First-principles data

| Crystal | Symmetry | System | Theory | Remark | Result |
|---|---|---|---|---|---|
| Zr6ScHfSb4P4 | Cm | - | r²SCAN+SOC | - | mean density of states in a window of roughly ±0.4 eV centred on EF 0.368 states/eV per atom |
| Rh3Ir7 | P-1 | Pt-on-Rh substitution (Pt_Rh) (next to 12 Ir), site fraction 1/9 | EV93 | - | mean density of states in a window of roughly ±0.4 eV centred on EF 1.117 states/eV per atom |
| MoCs2Br6 | Fm-3m | - | r²SCAN+D3(BJ) | - | mean density of states in a window of roughly ±0.4 eV centred on EF 0.421 states/eV per atom; spin polarisation near the Fermi level 99.88 %; maximum local spin moment 1.702 μB |
| Co12MoNb2Ta | I4mm | neutral Nb monovacancy (V_Nb) (site 2 of 2), 32-atom simulation cell | r2SCAN | doubtful: the cells may be in different spin or electronic states, so their differences needn't come from the stated change | mean density of states in a window of roughly ±0.4 eV centred on EF 0.672 states/eV per atom |
| layered perovskite Sr2RuO4 | I4/mmm | - | HSE06 | - | mean density of states in a window of roughly ±0.4 eV centred on EF 0.384 states/eV per atom |
| RuNb2 | Fmmm | - | HSE06 | doubtful: the average over energy may be far from the value at the Fermi level itself, and can even change the other way | mean density of states in a window of roughly ±0.4 eV centred on EF 0.613 states/eV per atom |
| Zr6HfSc | Amm2 | Nb-on-Hf substitution (Nb_Hf), site fraction 1/4 | r2SCAN | - | mean density of states in a window of roughly ±0.4 eV centred on EF 0.897 states/eV per atom |
| Pd2Co2Ni2Ge3 | Amm2 | - | SOGGA | - | mean density of states in a window of roughly ±0.4 eV centred on EF 0.859 states/eV per atom; spin polarisation near the Fermi level -13.72 %; maximum local spin moment 0.447 μB |
| NiPtWMn | Pmmm | - | WC | - | mean density of states in a window of roughly ±0.4 eV centred on EF 0.817 states/eV per atom; spin polarisation near the Fermi level -19.51 %; maximum local spin moment 1.561 μB |
| InBa2Se4 | P21/m | - | TASK | - | mean density of states in a window of roughly ±0.4 eV centred on EF 0.071 states/eV per atom |
| CaY2Cu2Al7 | C2/m | neutral C interstitial, 36-atom cell | SG4 | - | mean density of states in a window of roughly ±0.4 eV centred on EF 0.363 states/eV per atom |
| Ba6Na16N | Im-3m | neutral interstitial H atom (H_i), 46-atom simulation cell | r2SCAN | - | mean density of states in a window of roughly ±0.4 eV centred on EF 0.696 states/eV per atom |
| Cu2GeSSe2 | Cm | - | HSE06 | - | mean density of states in a window of roughly ±0.4 eV centred on EF 0.057 states/eV per atom |
| Zr3MgN | Pm-3m | Hf-on-Zr substitution (Hf_Zr), site fraction 1/24 | r2SCAN | - | mean density of states in a window of roughly ±0.4 eV centred on EF 0.512 states/eV per atom |
| CuNiCo4 | R3 | - | r2SCAN | - | mean density of states in a window of roughly ±0.4 eV centred on EF 0.819 states/eV per atom; spin polarisation near the Fermi level -69.51 %; maximum local spin moment 1.943 μB |
| ReAu5 | Amm2 | - | r2SCAN | - | mean density of states in a window of roughly ±0.4 eV centred on EF 0.499 states/eV per atom; spin polarisation near the Fermi level 18.15 %; maximum local spin moment 1.987 μB |
| CdVTaBr6 | Cm | - | LDA | - | mean density of states in a window of roughly ±0.4 eV centred on EF 0.353 states/eV per atom; spin polarisation near the Fermi level 64.45 %; maximum local spin moment 1.394 μB |
| La2IrRh3Ga4 | C222 | Sr substituting for La, 1 in 6 | PBEsol | - | mean density of states in a window of roughly ±0.4 eV centred on EF 0.487 states/eV per atom |
| Mo3TaS4Se4 | Pm | - | LDA | - | mean density of states in a window of roughly ±0.4 eV centred on EF 0.317 states/eV per atom |
| Ga4NPAs2 | Pmm2 | Sb-on-N substitution (Sb_N), site fraction 1/4 | r2SCAN | doubtful: the average over energy may be far from the value at the Fermi level itself, and can even change the other way | mean density of states in a window of roughly ±0.4 eV centred on EF 0.038 states/eV per atom |
| VMo3 | Fm-3m | Cr substituting for V, 1 in 8 | HISS | - | mean density of states in a window of roughly ±0.4 eV centred on EF 0.389 states/eV per atom |
| Ga3Zn7 | P-1 | neutral Zn-on-Ga antisite (Zn_Ga) (10-fold site), 30-atom simulation cell | r2SCAN | - | mean density of states in a window of roughly ±0.4 eV centred on EF 0.231 states/eV per atom |
| Mn2Fe9Co | P-6m2 | Ru substituting for Fe (site 1 of 5), 11.1% Ru | PBEsol | not the ground state | mean density of states in a window of roughly ±0.4 eV centred on EF 1.276 states/eV per atom; spin polarisation near the Fermi level 4.30 %; total spin moment per cell 2.084 μB; maximum local spin moment 1.048 μB |
| Ca3Cu2 | P4/mbm | Sc substituting for Ca (6-fold site), 1 in 18 | r²SCAN+SOC | - | mean density of states in a window of roughly ±0.4 eV centred on EF 0.674 states/eV per atom |